Computed values

We ran r2SCAN+rVV10 on the reaction SiCl4(g) → SiCl3* + Cl* (dissociative adsorption) at the two atoms of the upper terrace's last dimer (bare Si and bare Si) on stepped Si(001)-(2×1) with rebonded SB steps, H-terminated except at the reaction site (A = 4.73 nm² per surface cell) (remark: this method missed its lab check on barriers; a barrierless path may exist) and found that its activation barrier (from the adsorbed state) is 0.45 eV, its transition-state energy (relative to the separated reactants) is 0.07 eV, its reverse barrier is 2.52 eV and its overall barrier (largest rise from any state to a later one) is 0.45 eV.
We ran ωB97M-V//r2SCAN+rVV10 on the reaction Mo(NtBu)2(NMe2)* + H2 → MoH(NtBu)2* + HNMe2 on methylated amorphous SiO2 (a model of SiOCH), with 2.8 Si-CH3 and 1.4 OH per nm², carrying the product of O-H* + Mo(NtBu)2(NMe2)2 → O-Mo(NtBu)2(NMe2)* + HNMe2 (A = 1.45 nm² per cell) (remark: not checked against measurements; one patch of a glass that a learned potential made; the reference surface relaxed to a lower form; the slab may have a lower form) and found that its activation barrier (from the adsorbed state) is 1.41 eV, its transition-state energy (relative to the separated reactants) is 1.33 eV, its reaction energy (from the separated reactants to the adsorbed products) is -0.58 eV, its reaction energy (from the separated reactants to the separated products) is 0.55 eV and its desorption energy of the gaseous product is 1.13 eV.
When the reaction Mo(CO)6 → Mo(CO)5* + CO on a-Si3N4 with 4.3 F/nm² and 4.3 NH/nm² (A = 1.16 nm² per cell) is calculated with rev-vdW-DF2//r2SCAN+rVV10 (remark: r2SCAN+rVV10 missed its lab check on barriers; its edge-sharing tetrahedra may be unusually reactive; one patch of a glass that a learned potential made; the slab has a lower form), the activation barrier (from the adsorbed state) is 1.38 eV and the transition-state energy (relative to the separated reactants) is 0.89 eV.
When the etch step (*Si)2(*SiH)GeF + HF(g) → (*Si)2GeF2 + *SiH2 (HF breaking the Ge-Si dimer bond) on Si0.5Ge0.5(100)-(2×1), with one H on each dimer atom (at a site where one Ge atom starts bonded to F at 1.76, Si at 2.40, Si at 2.41, Si at 2.45 Å, 1.22 nm² cell) is calculated with r2SCAN+rVV10 (remark: this method missed its lab check on barriers; one random arrangement of the alloy), the activation barrier (from the adsorbed state) is 1.56 eV, the transition-state energy (relative to the separated reactants) is 1.08 eV and the reverse barrier is 1.85 eV.